Computed values

Formula	System	Theory	Remark	Total-energy difference relative to the preferred form with 2 site symmetry [eV]	Average first-shell distance around germanium [Å]	Distance from Ge to its closest neighboring atom [Å]	max. Ge NN distance [Å]	Ge off-centering distance [Å]
Ge-doped Zn$_{2}$SnO$_{4}$ (P$_{4122}$) with 3.12% of the Zn sites substituted (7.7×10²⁰ cm⁻³)	periodic array of neutral dopants, site beside 6 O, at the undoped r2SCAN lattice, lowest competing form, moved to the site beside 4 O, site symmetry 2	r2SCAN	not checked against measurements	0.11	2.087	2.010	2.165	0.02